Calculated properties

Crystal	Symmetry	Case	Functional	Result
NbTa₅	R3̄m, no. 166	-	GGA-PBEsol	DOS within ~0.4 eV of E_F 0.971 states/eV per atom; alloy formation energy referenced to the Fd3̄m phases of niobium and tantalum -10.91 meV/atom
Au₇Pd₅Ba	Imm2, no. 44	-	r²SCAN	DOS within ~0.4 eV of E_F 0.458 states/eV per atom
ZnCu₆O₈	Fm3̄m, no. 225	substitutional Mg impurity at the Zn site (Mg(Zn)), 1 in 4	N12	DOS within ~0.4 eV of E_F 0.472 states/eV per atom
GaMo₂C MAX phase	P6₃/mmc, no. 194	substitutional Sb impurity at the Mo site (Sb(Mo)), 1 in 16	r²SCAN	DOS within ~0.4 eV of E_F 0.572 states/eV per atom